Simulation summary

| Compound | Symmetry | Case | Functional | Remark | Result |
|---|---|---|---|---|---|
| Ru₂ZnSi | P4/mmm, No. 123 | (110) surface, 8.2 Å slab | DFT (PBEsol) | - | mean distance to the nearest neighbour 2.490 Å; distance between the film's outermost nuclei 6.350 Å; shortest distance between two atoms 2.440 Å |
| FePd | R-3m | Ni substituting for Fe, 1 in 16 | DFT (PBEsol) | - | substitution energy -0.19 eV |
| NbW₄ | R3̄m, No. 166 | (0001) surface, 13.9 Å slab | PW91 | doubtful: it includes the strain energy of another functional's geometry | surface energy 3.32 J/m² |
| In2Ga4PSb4As | Pm | - | DFT (PBE) | - | formation energy -0.17 eV per atom |
| beta-gold monoselenide | C2/m, No. 12 | (010) surface, 3.8 Å slab | r2SCAN meta-GGA | - | density of states within about 0.2 eV of the Fermi level 0.201 states/eV per atom |
| Ni (nickel) | - | (111) surface, 10.2 Å slab | DFT-LDA | - | density of states within about 0.2 eV of the Fermi level 1.881 states/eV per atom; spin polarisation near the Fermi level -80.98 %; largest spin moment on one atom 0.648 μB |
| Ga₃AlP₂Sb₂ | Cm, No. 8 | - | r2SCAN meta-GGA | - | lattice constant a 15.18 Å; lattice constant b 4.090 Å; lattice constant c 7.088 Å |
| Al₂CTe | R3m, No. 160 | (112̄0) surface, 3.6 Å slab | DFT (PBE) | - | ionization potential 4.98 eV |
| boehmite (HAlO₂) | Cmc2₁, No. 36 | neutral missing H atom (VH), +0.8% biaxial (010) strain, 32-atom supercell, elemental reference states | PBE+D3(BJ) | - | formation energy 3.10 eV |
| HfSnS₂Se₂ | Pm, No. 6 | ultrathin sheet, 1L | SevenNet-0+D3(BJ) (machine-learned potential) | - | formation energy -0.92 eV per atom |
| EuIn₂As₂ | P6₃/mmc, No. 194 | neutral As self-interstitial (Asᵢ), supercell of 30 atoms | DFT (PBEsol) | - | net spin moment of the cell 40.74 μB; largest spin moment on one atom 6.689 μB |
| CoCuSi₄ | R3̄m, No. 166 | (112̄0) surface, 5.8 Å slab | DFT (PBE) | - | density of states within about 0.2 eV of the Fermi level 0.517 states/eV per atom |